Computed values

PtIn2 [Fm-3m], aluminum on the indium site, 1 in every 16 substituted
functional: PET-OMAD-S (machine-learned potential)
substitutional energy: -0.36 eV

GaAl3N4 [P-43m], zinc on the aluminum site, 1 in every 12 substituted
functional: PET-OMat-S+D3(BJ) (machine-learned potential)
substitutional energy: 4.04 eV

InLiO [P4/mmm], N substituting for O, 1 in 8
functional: vdW-DF-cx
substitutional energy: 4.10 eV

ScInN2 [R-3m], lead on the indium site, in-plane biaxial strain of -2%, (0001) orientation (pseudocubic {111}), 1-in-7 substitution
functional: SevenNet-0 (machine-learned potential)
substitutional energy: 2.12 eV

Si2GeN4 [P1], gallium on the germanium site (site 2 of 4), 1 in every 4 substituted
functional: DFT (PBE)
substitutional energy: 1.25 eV

Co3NiSi8 [P-1], gallium on the silicon site (next to 2 Co and 2 Ni), 1 in every 24 substituted
functional: MACE-MPA-0 (machine-learned potential)
substitutional energy: 0.22 eV

GaN [Cmc21], aluminum on the gallium site, biaxial ε∥ = +1.2% on (11-20), doping level 1/16
functional: DFT (PBEsol)
substitutional energy: -1.84 eV

Si7C [R3], As substituting for C, 1 in 4
functional: DFT (PBE)
substitutional energy: -0.80 eV

Cd2SSe [P3m1], phosphorus on the selenium site, 1 in every 9 substituted
functional: PET-OMat-S (machine-learned potential)
substitutional energy: 1.66 eV

Zn2Al5 [C2/m], mercury on the zinc site, 1 in every 10 substituted
functional: r2SCAN+rVV10
remark: doubtful: it includes the strain energy of another functional's geometry
substitutional energy: 0.50 eV

zircon-type HfSiO4, zirconium on the hafnium site, 1 in every 6 substituted
functional: DFT (LDA)
remark: doubtful
substitutional energy: 0.06 eV

WMoSeTe3 [P3m1], bismuth on the tellurium site (site 1 of 3), 1 in every 12 substituted
functional: DFT (r2SCAN)
remark: doubtful: it includes the strain energy of another functional's geometry
substitutional energy: 1.62 eV